Cr2RuIr5 (#139) by PET-OMat-S (machine-learned potential) (remark: doubtful: the cell and its end members may not have kept one structure) -> ΔE_mix vs. Pm-3m CrIr3 and Pm-3m CrRu3 -15.07 meV atom⁻¹
Cr2Ru5Ir (I4/mmm) by r²SCAN (remark: not the ground state; doubtful: the cell and its end members may not have kept one structure) -> ΔE_mix vs. Pm-3m CrIr3 and Pm-3m CrRu3 -1.576 meV atom⁻¹